## Fm-3m TiN(100) on R-3m Sr2NI(10-14)
r2SCAN+rVV10 results
shortest distance across: 1.91 Å
interface dipole: 1.13 eV

## P6/mmm YGa2(10-11) on P-4m2 InGaP2(100) [zincblende (110)]
r2SCAN+rVV10 results
shortest distance across: 2.50 Å
interface dipole: -0.326 eV